rutile titanium(IV) oxide, H_i-H_i, charge 0, spin 1, about C1 symmetry, nucleus: Ti with 6 O at 1.98 to 2.04 Å, with the most spin / DD-PBE0 on HSE06 geometries (remark: hardly checked against measurements for such a metal; much of the isotropic part may be the PAW potential's error; the orbital term is left out, and may be large) / isotropic ⁴⁷Ti hyperfine coupling a: 11.5 MHz